First-principles data

When Ti6Ga2N (Fm-3m, #225) is calculated with DFT (r2SCAN), the computed band gap is 0.00 eV.
When Sc5Au3 (P4/mmm, #123) is calculated with hybrid DFT (HSE06), the formation energy is -0.60 eV per atom.
When ScSn2TaO6 (Fm-3m, #225) is calculated with TPSS, the computed smallest direct gap is 1.851 eV.
We ran PBEsol+DMFT on TiNiSi-type MnCoSi (ε_biax = +3% in the (001) plane, all other strains zero) and found that its largest lasting moment of a d shell in the paramagnet is 2.944 μB and its largest instantaneous moment of a d shell is 3.236 μB.
When CrPt6As (P4/mmm, #123) is calculated with PET-OMat-S (machine-learned potential), the lowest optical phonon at the zone centre (negative if imaginary) is -57.21 cm⁻¹.
When Y2ScGaN4 (I-4m2, #119) is calculated with DFT (r2SCAN), the computed band gap is 1.07 eV.
When Hf2TiVO8 (Immm) is calculated with DFT (r2SCAN), the largest spin moment on one atom is 1.003 μB and the energy relative to the Imm2 order is 0.215 meV/atom.
We ran DFT (r2SCAN) on cubic HgTe (F-43m, #216) (ε_biax = -3% in the (110) plane, all other strains zero) and found that its energy relative to the unstrained cell is 19.52 meV/atom and its mean in-plane stress, positive in tension is -3.122 GPa.